brunogeierite (Fe2GeO4) was studied in DFT-PBEsol, where its net magnetization equals 1.14 μ_B/atom.

Within DFT-PBE, the (110) surface of tetragonal PtLaGe [No. 109] (slab thickness = 6.1 Å) is found to have a mean nearest-neighbour (NN) spacing of 2.646 Å, a distance between the top and bottom atomic planes of the slab of 4.550 Å and a shortest interatomic distance of 2.456 Å.

Within DFT-PBE, a neutral tin monovacancy in orthorhombic TaSi3C3Sn [No. 25] (vs. pure elements, 32 atoms/cell) is found to have a formation energy E_f of 2.69 eV.

Within DFT-r2SCAN, monoclinic SnGe2N4 [No. 6] (remark: doubtful) is found to have a hole effective mass mh* harmonically averaged over directions of 2.337 m0.

The (100) surface of orthorhombic Ir2MoZrSi2 [No. 31] (slab thickness = 5.7 Å) was studied in DFT-PBEsol, where its mean density of states in a window of roughly ±0.2 eV centred on EF equals 0.801 states/eV per atom.

Within DFT-PBEsol, a neutral carbon monovacancy (site 8 of 10) in monoclinic VGaC2 [No. 8] (40-atom host supercell) is found to have a theoretical width of the largest electronic gap close to EF of 0.317 eV and a theoretical E_gap (HOMO-LUMO) of 0.000 eV.

GeSi3O8 [Cmmm] was studied in DFT-HSE06, where its theoretical width of the largest electronic gap close to EF equals 6.116 eV and its theoretical E_gap (HOMO-LUMO) equals 6.116 eV.

Within RPBE, the (11-20) surface of trigonal Al2InP2As [No. 156] (slab thickness = 4.0 Å) is found to have an electron affinity χ of 3.58 eV.

Within DFT-PBEsol, a neutral Te vacancy in alpha-GeTe [R3m] (32-atom cell, Te-rich) is found to have a formation energy E_f of 2.16 eV.

Within DFT-PBEsol, the (11-20) surface of hexagonal NbTaC2 [No. 187] (slab thickness = 7.6 Å) is found to have a surface energy per unit area of 2.76 J/m^2.

Within rSCAN, a neutral interstitial hydrogen atom in cubic LaB6 [No. 221] (28-atom cell, La-rich growth conditions) (remark: doubtful: it includes the strain energy of another functional's geometry) is found to have a formation energy E_f of 1.39 eV.

Within HSE06@PBE, monoclinic Na2CO3 is found to have a theoretical VBM–CBM gap of 5.91 eV.

Within HSE06@PBE, half-Heusler ZnLiAs [No. 216] is found to have a theoretical VBM–CBM gap of 1.31 eV. When it is measured, the band gap is 1.5 eV (direct).

tetragonal WMoPb2O8 [No. 82] was studied in WC, where its average electron effective mass equals 1.08 m0.

Within PBE+D3(BJ), a sheet of W2S3Se [Cm] (1 layer) is found to have an IP of 5.47 eV.

monoclinic PbBaS2 [No. 14] was studied in DFT (LDA), where its volume equals 28.8 Å³ per atom.

The (11-20) surface of Y2C electride [No. 166] (slab thickness = 9.0 Å) was studied in DFT-PBE, where its mean nearest-neighbour (NN) spacing equals 2.342 Å, its distance between the top and bottom atomic planes of the slab equals 7.141 Å and its shortest interatomic distance equals 2.288 Å.

An ultrathin sheet of trigonal GaInS2 [No. 156] (3 layers thick) was studied in HSE06@PBE, where its theoretical VBM–CBM gap equals 2.07 eV.

Mg2HgZnSe4 [Cm] was studied in DFT-PBEsol, where its bulk modulus B equals 52 GPa.

Within DFT-PBEsol, rhombohedral NiCoSi4 [No. 166] is found to have a volume of 12.6 Å³ per atom.

A neutral oxygen monovacancy in monoclinic GeSiN2O [No. 4] (30-atom host supercell) was studied in HSE06@PBE, where its theoretical width of the largest electronic gap close to EF equals 4.981 eV and its theoretical E_gap (HOMO-LUMO) equals 4.981 eV.

The (010) surface of orthorhombic NiPtGeSi [No. 26] (slab thickness = 5.9 Å) was studied in DFT-PBEsol, where its work function Φ equals 4.82 eV.

Hf substituting for Ti (15-fold site) in Ti3Co2NiSi3 [Amm2] (1 in 12) was studied in DFT-PBE, where its mean density of states in a window of roughly ±0.4 eV centred on EF equals 0.755 states/eV per atom.

Within DFT-PBEsol, Mo substituting for Fe in bcc Fe [Im-3m] (1 in 32) (remark: doubtful) is found to have a lattice parameter along the a axis of 2.802 Å, an average distance from the impurity site to the 8 nearest atoms of 2.460 Å and an atomic volume change ΔΩ/Ω0 of 1.627 %.